With HSE06 hybrid DFT, we obtain for an O vacancy holding one H (charge 0; as H on metal; the missing O was bonded to 3 Ga; nearest metals Ga at 1.6 Å, Ga at 2.0 Å, Ga at 2.1 Å, Zn at 3.2 Å and Zn at 3.3 Å) in amorphous oxide of Ga and Zn in the atomic ratio 1:1 (remark: not checked against measurements; a learned potential made the glass; it may ionize in a larger cell) an E(q) − [E(q+1) + E(q−1)]/2 (positive means charge state q is never stable) of 0.83 eV.